First-principles data

| compound | space group | system | theory | result |
|---|---|---|---|---|
| NaTl2VCl6 | C2/m | - | r2SCAN+U | net magnetic moment μ 0.00 μB/atom |
| SrLaV2O6 | Fm-3m | double counting: following, kelvin: 600 | PBEsol+DMFT at 600 K, paramagnetic | DMFT-calculated electronic gap of the paramagnet 0.0 eV; DMFT mass enhancement 2.3; linear specific-heat coefficient γ (DMFT, per f.u.) 25.1 mJ/(mol K²); largest long-lived local moment of the paramagnet along a single axis from dynamical mean-field theory 0.9 μ_B; largest single-axis instantaneous local moment from dynamical mean-field theory 1.74 μ_B |